First-principles data

crystal  space group  theory  remark  largest atomic moment [μB]  magnetisation [T]  size of the spin polarisation at Fermi level [%]  lead of parallel spins over the best other order [meV per magnetic atom]
HoTe (holmium monotelluride)  Pm-3m, cubic  r2SCAN+rVV10  4f moments left out  0.38  0.16  10  14